| Compound | Symmetry | Case | Method | Density of states within about 0.2 eV of the Fermi energy [states/eV per atom] | E_strained − E_unstrained [meV atom⁻¹] | ⟨σ∥⟩ (tension positive) [GPa] |
|---|---|---|---|---|---|---|
| Hf₃S₂SeTe₃ | R3, no. 146 | (0001) biaxial strain, ε∥ = -3%, ε⊥ = 0 | HSE06+D3(BJ) | 0.170 | 18.56 | -4.114 |